First-principles data

At the PBEsol level, In$_3$Al$_2$N$_5$ (C2/m) shows a computed band gap of 1.3 eV. Measurements on Al0.40In0.60N (alloy, P63mc) find an optical gap of 2.3 eV (film, 298 K, apparent gap, high residual carrier concentration, optical transmittance).